crystal & symmetry & system & functional & remark & result & experimental value \\
\hline
Cd$_{5}$SSe$_{3}$Te & R3m & - & PBEsol & without LO-TO splitting & highest phonon wavenumber at q = 0 (without LO–TO splitting) 273 cm⁻¹ & - \\
RbCsSc$_{2}$S$_{4}$ & P$\bar{6}$m2 & - & G0W0+BSE & - & electron–hole binding energy of the lowest direct excitonic state 0.577 eV; lowest bright exciton energy 3.514 eV; n$_{BSE}$(589 nm) 2.453 & - \\
Ag$_{2}$NaInBr$_{4}$ & P2/m & - & r2SCAN & - & calculated band gap E$_{g}$ 1.8 eV & - \\
CaNi2Sn2O7 & I4/mmm & - & HSE06 & not the ground state & highest spin magnetic moment among all atomic sites 1.749 μB & - \\
Cu2SO & Fmmm & - & MS1 & doubtful: the cell and its end members may not have kept one structure & mixing energy relative to CuO and CuS in the P42/mmc structure 102.6 meV per atom & - \\
YNiB$_{2}$ & Amm2 & at 2 GPa & r2SCAN & - & lattice parameter a 3.799 Å; unit-cell edge length b 4.776 Å; unit cell dimension c 5.920 Å; density 5.231 g/cm³; ⟨d$_{NN}$⟩ 1.960 Å; minimum first-shell coordination distance d$_{min}$ of Y 2.707 Å & - \\
Cs$_{2}$SnCl$_{4}$I$_{2}$ & I4/mmm & - & PBEsol & - & bulk elastic modulus 11 GPa & - \\
In4SnO8 & C2/m & -0.8% uniaxial strain along [001] & vdW-DF-C09 & - & calculated minimum direct band gap 1.026 eV & - \\
CrCo$_{2}$Al & Fm$\bar{3}$m & +1% biaxial strain in the (001) plane & r2SCAN & - & magnetic moment per atom 0.8 Bohr magnetons per atom & unstrained CrCo2Al (Fm-3m): saturation moment per atom = 0.388 μB \\
Ba2Zn2BiSbF2 & P4mm & - & r2SCAN & doubtful & frequency of the lowest Γ-point optical mode (negative values denote imaginary frequencies) 32.26 cm⁻¹ & - \\
CoPt3 & C2/m & +2.4% biaxial strain in the (001) plane & MEAM (force field) & - & elastic strain energy 15.15 meV per atom; average in-plane stress (tensile positive) 7.160 GPa & - \\
Ga2S3 & Imm2 & - & PET-MAD-S 1.6 (machine-learned potential) & - & lattice thermal conductivity at 300 K, averaged over x, y and z 12.97 W/mK; average lattice thermal conductivity of the isotopically pure crystal at 300 K 13.23 W/mK & - \\